First-principles data

barium-doped Hf0.5Zr0.5O2 in the polar Pca2_1 phase, Ba on 6.25% of cation sites with compensating V_O on 3.12% of O sites, biaxially strained (+2%) (111) film, one Hf15Zr15Ba2O62 special quasi-random supercell, monodomain state, direction 1 the long axis and direction 3 the polar axis, with P measured from fluorite by r2SCAN+rVV10 (remark: not checked against measurements; the polar phase is strongly distorted) -> e31 -1.57 C/m2, e32 -1.86 C/m2, e15 -0.20 C/m2, e24 0.44 C/m2
polar orthorhombic (Pca21) Hf0.5Zr0.5O2 with La on 18.8% of the cation sites and compensating vacancies on 4.69% of the O sites, stress-free, one quasi-random Hf13Zr13La6O61 cell, single domain, axis 1 the long one and 3 along the polarization as counted from fluorite by PBEsol (remark: not checked against measurements) -> e31 -0.51 C/m2, e32 -0.47 C/m2, e15 -0.04 C/m2, e24 0.63 C/m2
wurtzite-structure AlN containing 33.3 at.% magnesium and 16.7 at.% vanadium relative to total cations, no applied stress, one SQS realization with cell contents Al24Mg16V8N48, uniformly poled (one domain) by PBEsol (remark: not checked against measurements; the gap is narrow, which makes responses unsure) -> e31 -0.54 C/m2, e15 -0.18 C/m2, effective piezoelectric stress coefficient e31,f of a clamped film -2.19 C/m2
wurtzite-structure AlN with 41.7% of its cation sites occupied by Sc, (0001) layer biaxially strained by -1%, one quasi-random Al28Sc20N48 structure, one polar domain by LDA (remark: not checked against measurements) -> e31 -0.86 C/m2, e15 -0.27 C/m2, effective piezoelectric stress coefficient e31,f of a clamped film -3.52 C/m2
polar orthorhombic (Pca2_1) Hf0.5Zr0.5O2, Si on 6.25% of cation sites, uncompensated O vacancies on 3.12% of O sites, zero external stress, one Hf15Zr15Si2O62 SQS supercell, one domain, index 1 for the long axis and 3 for the polar axis, pointing along P relative to fluorite by LDA (remark: not checked against measurements) -> e31 -0.67 C/m2, e32 -1.03 C/m2, e15 0.00 C/m2, e24 0.92 C/m2
ytterbium-doped ZrO2 in the polar Pca2_1 phase, Yb on 18.8% of cation sites with compensating V_O on 4.69% of O sites, zero external stress, one Zr26Yb6O61 SQS supercell, one domain, index 1 for the long axis and 3 for the polar axis, pointing along P relative to fluorite by PBEsol (remark: not checked against measurements; the polar phase is strongly distorted) -> e31 0.83 C/m2, e32 -0.63 C/m2, e15 0.23 C/m2, e24 0.59 C/m2
wurtzite-structure GaN with 16.7% of its cation sites occupied by B, (0001) layer biaxially strained by +1%, one quasi-random Ga40B8N48 structure, one polar domain by r2SCAN (remark: not checked against measurements; linear only in small strains) -> e31 -0.27 C/m2, e15 -0.06 C/m2, effective piezoelectric stress coefficient e31,f of a clamped film -0.27 C/m2
Pca2_1 Hf0.5Zr0.5O2:(Y,Ge) with 6.25% Y and 3.12% Ge on the cation sublattice and 1.56% charge-compensating V_O on the O sublattice, zero external stress, one Zr15Hf14Y2GeO63 SQS supercell, one domain, index 1 for the long axis and 3 for the polar axis, pointing along P relative to fluorite by r2SCAN+rVV10 (remark: not checked against measurements) -> e31 -1.28 C/m2, e32 -1.40 C/m2, e15 -0.08 C/m2, e24 0.68 C/m2
aluminum-doped ZrO2 in the polar Pca2_1 phase, Al on 6.25% of cation sites with compensating V_O on 1.56% of O sites, biaxially strained (-3%) (001) film, one Zr30Al2O63 special quasi-random supercell, monodomain state, direction 1 the long axis and direction 3 the polar axis, with P measured from fluorite by r2SCAN (remark: not checked against measurements) -> e31 -0.37 C/m2, e32 -1.89 C/m2, e15 -0.02 C/m2, e24 1.08 C/m2
wurtzite-structure AlN containing 16.7 at.% calcium and 16.7 at.% silicon relative to total cations, no applied stress, one SQS realization with cell contents Al32Ca8Si8N48, uniformly poled (one domain) by PBEsol (remark: not checked against measurements) -> e31 -0.61 C/m2, e15 -0.38 C/m2, effective piezoelectric stress coefficient e31,f of a clamped film -1.04 C/m2
Pca2_1 HfO2:(Y,Si) with 12.5% Y and 6.25% Si on the cation sublattice and 3.12% charge-compensating V_O on the O sublattice, zero external stress, one Hf26Y4Si2O62 SQS supercell, one domain, index 1 for the long axis and 3 for the polar axis, pointing along P relative to fluorite by r2SCAN+rVV10 (remark: not checked against measurements; the polar phase is strongly distorted) -> e31 -2.08 C/m2, e32 -1.70 C/m2, e15 -0.08 C/m2, e24 0.68 C/m2
polar orthorhombic (Pca21) Hf0.5Zr0.5O2 with Ga on 12.5% of the cation sites and Nb on 12.5% of the cation sites, stress-free, one quasi-random Hf12Zr12Ga4Nb4O64 cell, single domain, axis 1 the long one and 3 along the polarization as counted from fluorite by PBEsol (remark: not checked against measurements) -> e31 -3.31 C/m2, e32 -2.30 C/m2, e15 -0.53 C/m2, e24 0.94 C/m2
lanthanum-doped Hf0.75Zr0.25O2 in the polar Pca2_1 phase, La on 12.5% of cation sites with compensating V_O on 3.12% of O sites, zero external stress, one Hf21Zr7La4O62 SQS supercell, one domain, index 1 for the long axis and 3 for the polar axis, pointing along P relative to fluorite by LDA (remark: not checked against measurements) -> e31 -0.68 C/m2, e32 -1.53 C/m2, e15 0.19 C/m2, e24 0.54 C/m2
polar orthorhombic (Pca21) ZrO2 with Gd on 6.25% of the cation sites and compensating vacancies on 1.56% of the O sites, (111) film at +2% biaxial strain, one quasi-random Zr30Gd2O63 cell, single domain, axis 1 the long one and 3 along the polarization as counted from fluorite by LDA (remark: not checked against measurements) -> e31 0.85 C/m2, e32 -1.19 C/m2, e15 0.11 C/m2, e24 1.09 C/m2
gadolinium-doped ZrO2 in the polar Pca2_1 phase, Gd on 18.8% of cation sites with compensating V_O on 4.69% of O sites, zero external stress, one Zr26Gd6O61 SQS supercell, one domain, index 1 for the long axis and 3 for the polar axis, pointing along P relative to fluorite by r2SCAN+rVV10 (remark: not checked against measurements; the polar phase is strongly distorted; a more distorted form of the stress-free polar phase is lower; linear only in small strains) -> e31 0.18 C/m2, e32 -0.50 C/m2, e15 0.11 C/m2, e24 0.75 C/m2
aluminum-doped ZrO2 in the polar Pca2_1 phase, Al on 6.25% of cation sites with compensating V_O on 1.56% of O sites, zero external stress, one Zr30Al2O63 SQS supercell, one domain, index 1 for the long axis and 3 for the polar axis, pointing along P relative to fluorite by r2SCAN (remark: not checked against measurements) -> e31 -1.22 C/m2, e32 -1.84 C/m2, e15 -0.16 C/m2, e24 1.08 C/m2